First-principles data

[SevenNet-0 (machine-learned potential)] trigonal Zr2HfN3 (P-3m1, No. 164): stiffness matrix element C44 = 121.3 GPa, VRH Poisson's ratio = 0.337, aggregate compressional wave velocity V_P = 6.569 km/s, S-wave velocity of the polycrystalline material = 3.255 km/s, Debye temperature from elastic wave velocities = 473.8 K
[PET-OMAD-S+D3(BJ) (machine-learned potential)] rhombohedral ScSbSe2Te (R3m, No. 160): stiffness matrix element C44 = 34.92 GPa, VRH Poisson's ratio = 0.259
[LDA] chalcopyrite ZnGeP2: stiffness matrix element C44 = 70.01 GPa
[PBEsol] rhombohedral Al2NP (R3m, No. 160): stiffness matrix element C44 = 48.26 GPa, VRH Poisson's ratio = 0.322, empirically estimated Vickers hardness = 6.799 GPa, aggregate compressional wave velocity V_P = 7.890 km/s, S-wave velocity of the polycrystalline material = 4.047 km/s, Debye temperature from elastic wave velocities = 547.9 K
[PET-OMat-S (machine-learned potential)] trigonal Si3Ge2Sn (P3m1, No. 156): stiffness matrix element C44 = 35.97 GPa
[SevenNet-l3i5 (machine-learned potential)] rhombohedral Ga3AlAg4O8 (R-3m, No. 166): stiffness matrix element C44 = 16.11 GPa, highest zone-center phonon frequency of the computed cell = 636.4 1/cm, excess enthalpy over a mechanical mixture of R-3m AgGaO2 and R-3m AgAlO2 = 3.264 meV/atom, VRH Poisson's ratio = 0.354
[PET-OMAD-S (machine-learned potential)] tetragonal InSc4N5 (I4/mmm, No. 139): stiffness matrix element C44 = 134.4 GPa, VRH Poisson's ratio = 0.217, aggregate compressional wave velocity V_P = 8.442 km/s, S-wave velocity of the polycrystalline material = 5.075 km/s, Debye temperature from elastic wave velocities = 741.6 K
[PET-MAD-S 1.6 (machine-learned potential)] hexagonal MoHfN2 (P-6m2, No. 187): stiffness matrix element C44 = 138.6 GPa, VRH Poisson's ratio = 0.225, aggregate compressional wave velocity V_P = 6.131 km/s, S-wave velocity of the polycrystalline material = 3.653 km/s, Debye temperature from elastic wave velocities = 543.8 K
[MACE-MPA-0 (machine-learned potential)] Si3GeSn2 (P3m1): stiffness matrix element C44 = 24.11 GPa, VRH Poisson's ratio = 0.327, empirically estimated Vickers hardness = 3.986 GPa, aggregate compressional wave velocity V_P = 4.905 km/s, S-wave velocity of the polycrystalline material = 2.489 km/s, Debye temperature from elastic wave velocities = 281.8 K
[PET-MAD-S 1.6 (machine-learned potential)] trigonal Cd8Se3STe4 (P3m1, No. 156): stiffness matrix element C44 = 10.28 GPa, highest zone-center phonon frequency of the computed cell = 250.3 1/cm, excess enthalpy over a mechanical mixture of P3m1 Cd2STe and P3m1 Cd2SeTe = 0.106 meV/atom, VRH Poisson's ratio = 0.364, aggregate compressional wave velocity V_P = 3.284 km/s, S-wave velocity of the polycrystalline material = 1.517 km/s
[PBEsol] trigonal Hg2SSe (P3m1, No. 156) (remark: doubtful): stiffness matrix element C44 = 12.10 GPa, VRH Poisson's ratio = 0.382, aggregate compressional wave velocity V_P = 3.067 km/s, S-wave velocity of the polycrystalline material = 1.342 km/s, Debye temperature from elastic wave velocities = 149.9 K
[SevenNet-0 (machine-learned potential)] zircon-type HfSiO4: stiffness matrix element C44 = 94.07 GPa, VRH Poisson's ratio = 0.298, aggregate compressional wave velocity V_P = 7.099 km/s, S-wave velocity of the polycrystalline material = 3.807 km/s, Debye temperature from elastic wave velocities = 569.4 K
[EAM (force field)] Co2PdNi (R-3m): stiffness matrix element C44 = 50.54 GPa, VRH Poisson's ratio = 0.344, aggregate compressional wave velocity V_P = 5.003 km/s, S-wave velocity of the polycrystalline material = 2.440 km/s, Debye temperature from elastic wave velocities = 354.4 K
[MACE-MPA-0 (machine-learned potential)] trigonal Ta2N (P-31m, No. 162): stiffness matrix element C44 = 106.4 GPa
[MACE-MPA-0 (machine-learned potential)] trigonal Sn2GeSTe2 (P3m1, No. 156): stiffness matrix element C44 = 10.43 GPa, VRH Poisson's ratio = 0.313, aggregate compressional wave velocity V_P = 2.614 km/s, S-wave velocity of the polycrystalline material = 1.365 km/s, Debye temperature from elastic wave velocities = 147.5 K
[PET-MAD-S 1.6 (machine-learned potential)] trigonal Al2InN2P (P3m1, No. 156): stiffness matrix element C44 = 58.36 GPa, VRH Poisson's ratio = 0.289, empirically estimated Vickers hardness = 9.178 GPa, aggregate compressional wave velocity V_P = 7.005 km/s, S-wave velocity of the polycrystalline material = 3.818 km/s, Debye temperature from elastic wave velocities = 512.8 K
[PET-MAD-S 1.6 (machine-learned potential)] HgSnNP (P3m1): stiffness matrix element C44 = 15.06 GPa, VRH Poisson's ratio = 0.339, aggregate compressional wave velocity V_P = 3.823 km/s, S-wave velocity of the polycrystalline material = 1.888 km/s, Debye temperature from elastic wave velocities = 228.5 K
[MACE-MPA-0 (machine-learned potential)] trigonal CuPtCo (P3m1, No. 156): stiffness matrix element C44 = 58.56 GPa, VRH Poisson's ratio = 0.324
[MACE-MPA-0 (machine-learned potential)] rhombohedral Al2GaIn2As5 (R3m, No. 160): stiffness matrix element C44 = 22.03 GPa
[PET-OMat-S (machine-learned potential)] trigonal Bi2NiPd (P-3m1, No. 164): stiffness matrix element C44 = 40.18 GPa, VRH Poisson's ratio = 0.340, aggregate compressional wave velocity V_P = 3.386 km/s, S-wave velocity of the polycrystalline material = 1.668 km/s, Debye temperature from elastic wave velocities = 200.7 K
[MACE-MPA-0 (machine-learned potential)] rhombohedral Sc2GaInO6 (R3, No. 146): stiffness matrix element C44 = 66.60 GPa, highest zone-center phonon frequency of the computed cell = 612.5 1/cm, VRH Poisson's ratio = 0.309, aggregate compressional wave velocity V_P = 7.006 km/s, S-wave velocity of the polycrystalline material = 3.684 km/s, Debye temperature from elastic wave velocities = 539.1 K
[SevenNet-0 (machine-learned potential)] tetragonal NiCoTiSi6 (I4mm, No. 107): stiffness matrix element C44 = 52.24 GPa
[PBE] trigonal Ga2In4As5Sb (P3m1, No. 156) (remark: doubtful): stiffness matrix element C44 = 23.74 GPa, VRH Poisson's ratio = 0.312, empirically estimated Vickers hardness = 3.184 GPa
[PET-MAD-S 1.6 (machine-learned potential)] trigonal BeGeAs2 (P3m1, No. 156): stiffness matrix element C44 = 37.38 GPa, VRH Poisson's ratio = 0.217, aggregate compressional wave velocity V_P = 5.215 km/s, S-wave velocity of the polycrystalline material = 3.135 km/s, Debye temperature from elastic wave velocities = 380.0 K